First-principles data

Pb3F5I (Cmc21), +2.4% shear strain between [010] and [100] by r2SCAN → harmonic average of the effective mass of holes over crystal directions 1.519 mₑ, strain energy E$_s$ 0.097 meV atom⁻¹, shear stress component 0.132 GPa
RuCoSi4 (P4/mmm), at 8 GPa by PBE → cell length a 3.694 Å, length of lattice vector c 5.869 Å, ρ 5.647 g cm⁻³, average nearest-neighbor distance 2.304 Å, minimum first-shell coordination distance d$_{min}$ of Si 2.276 Å, maximum distance from Si to its first-shell neighbors 2.658 Å
VPtSe4 (P-3m1) by PBE+D3(BJ) → average volume per atom 20.0 A^3/atom
Zr$_3$Hf$_2$O$_{10}$ (I4/mmm, tetragonal), biaxial ε$_∥$ = +1%, (001) plane by PBE → effective mass of electrons 0.90 mₑ
BaSrHgAs2 (P3m1) by WC (remark: doubtful) → DOS within ~0.2 eV of E$_F$ 0.113 states/eV per atom
rhombohedral LaAlO3 (R-3c), +1% biaxial strain in the (0001) plane by PBEsol → (0001) out-of-plane strain -0.474 %
SnNbPb$_2$O$_6$ (P4/mmm, tetragonal) by SCAN (remark: doubtful: the k-mesh, or the interpolation on it, may be too coarse) → DOS within ~0.2 eV of E$_F$ 0.342 states/eV per atom
ScMgKN$_2$ (P$\bar{4}$m2, tetragonal), at a pressure of 3 GPa by PBEsol → harmonic average of the effective mass of holes over crystal directions 1.679 mₑ